compound & symmetry & theory & enthalpy of formation [eV atom⁻¹] \\
\hline
cubic NbTi3C4 & Pm-3m, cubic & DFT (r2SCAN) & -0.92 \\
L11 CuNi & - & DFT (r2SCAN) & 0.04 \\
monoclinic cobalt(III) phosphate & Cc, monoclinic & r2SCAN+U+rVV10 & -1.83 \\
rhombohedral Zr4C3N & R-3m, rhombohedral & DFT (r2SCAN) & -1.28 \\
orthorhombic Mo2LiO4 & Imma, orthorhombic & r2SCAN+U & -2.02 \\
CdGaSbTe & R3m & hybrid DFT (HSE06) & -0.38 \\
cubic rubidium thioarsenate & I-43m, cubic & DFT (r2SCAN) & -1.01 \\
tetragonal AlNi6Mn & P4/mmm, tetragonal & DFT (r2SCAN) & -0.30 \\
monoclinic EuSr2SbO6 & P2_1/c, monoclinic & DFT (r2SCAN) & -2.74 \\
trigonal NbTaCuS4 & P3m1, trigonal & DFT (r2SCAN) & -1.08 \\
trigonal NaSbTeO6 & P-31c, trigonal & DFT (r2SCAN) & -1.47 \\
tetragonal Bi2Li8Te & I4/mmm, tetragonal & DFT (r2SCAN) & -0.77 \\